C on Si's site next to O on N's site in β-Si3N4 [P63/m] (charge -2, spin 1/2, on the N site with 3 Si at a mean 1.74 Å, about C1 symmetry, nucleus: Si with 4 N at 1.72 to 1.77 Å, 3.04 Å from the atom with the most spin) was studied in HSE, where its local spin population from Voronoi analysis equals 0.023 electrons, its integrated s spin density inside the atomic PAW sphere equals 0.002 electrons, its atomic p spin population ρp (PAW sphere) equals 0.006 electrons and its atomic d spin population ρd (PAW sphere) equals 0.006 electrons. Within PBEsol on HSE06 geometries, Cl replacing C (ClC) in beta-SiC (3C polytype, charge +2, spin 1/2, about Td symmetry, nucleus: Si with 3 C at 1.82 Å and 1 Cl at 2.31 Å, with the most spin, mean of 4 alike) (remark: the cell is far too small for this state) is found to have a local spin population from Voronoi analysis of 0.045 electrons. Within DD-PBE0 on HSE06 geometries, Nb on Hf's site in monoclinic HfO2 [P21/c] (charge -1, spin 1, about C1 symmetry, nucleus: Hf with 7 O at 2.04 to 2.27 Å, 3.41 Å from the atom with the most spin, mean of 2 alike) is found to have a local spin population from Voronoi analysis of 0.008 electrons. The vacancy-As pair (VO–AsSi) in α-quartz SiO2 [P3221, trigonal] (charge 0, spin 1/2, about C1 symmetry, nucleus: Si with 3 O at 1.62 to 1.63 Å, with the most spin) was studied in HSE, where its local spin population from Voronoi analysis equals 0.518 electrons, its integrated s spin density inside the atomic PAW sphere equals 0.108 electrons, its atomic p spin population ρp (PAW sphere) equals 0.137 electrons and its atomic d spin population ρd (PAW sphere) equals 0.019 electrons. Interstitial H next to interstitial H in rutile TiO2 [P42/mnm] (charge 0, spin 1, about C1 symmetry, nucleus: O with 3 Ti at 1.87 to 2.02 Å, 2.02 Å from the atom with the most spin, mean of 2 alike) was studied in r2SCAN on HSE06 geometries, where its local spin population from Voronoi analysis equals 0.011 electrons. Interstitial C next to interstitial N in diamond cubic Si [Fd-3m] (charge 0, spin 1/2, about Cs symmetry, nucleus: Si with 4 Si at 2.33 to 2.36 Å, 3.15 Å from the atom with the most spin, mean of 2 alike) was studied in DD-PBE0 on HSE06 geometries, where its local spin population from Voronoi analysis equals 0.036 electrons. Zn on Si's site in Si2N2O [Cmc21] (charge 0, spin 1, about C1 symmetry, nucleus: Si with 1 O at 1.61 Å and 3 N at 1.71 to 1.74 Å, 1.74 Å from the atom with the most spin) was studied in r2SCAN on HSE06 geometries, where its local spin population from Voronoi analysis equals -0.001 electrons. Within HSE, the vacancy-Sn pair (VIn–SnIn) in bixbyite In2O3 [Ia-3, cubic] (charge -1, spin 1/2, on the In site with 6 O at a mean 2.18 Å and the In site with 6 O at a mean 2.19 Å, about C1 symmetry, nucleus: Sn with 6 O at 1.99 to 2.15 Å, part of the defect, 5.36 Å from the atom with the most spin) (remark: this charge is never the stable one) is found to have a local spin population from Voronoi analysis of 0.000 electrons.